DFT results

At the rev-vdW-DF2 level, Mo substituting for one Si atom at a depth of 4.4 Å in Si-terminated C54 TiSi2(111) (lattice parameters a < b < c) (remark: this method missed its lab check on pure metals; the clean surface is partly reconstructed) shows a substitution energy of Mo for Si relative to bulk Mo and bulk Si of 1.64 eV.